Computed values

(101) surface of α-cristobalite SiO2 with a single-silanol density of 4.9 nm⁻², C atom (in C2H6In; bonded to 3 H and In; one of 2 alike) of the adsorbed product of the step O-H* + InMe3 → O-InMe2* + CH4, adsorbed at an areal density of 0.61/nm² by HSE06 ΔSCF on r²SCAN+rVV10 geometries (remark: its lab check passed, but had no case like this; the product may have lower forms) -> C 1s BE (vs. E_vac of the adsorbate-free surface, one-point calibration to experiment) 289.38 eV